crystal  space group  system  theory  combined contribution of all carbon atoms to the net spin magnetisation [electrons]  combined contribution of all chlorine atoms to the net spin magnetisation [electrons]  combined contribution of all silicon atoms to the net spin magnetisation [electrons]
4H-SiC  P63mc  C on Si's site next to Cl on C's site, 4H polytype, charge 0, spin 1/2, on the hexagonal site of C and the quasi-cubic site of Si, about Cs symmetry  r2SCAN on HSE06 geometries  0.29  0.02  0.69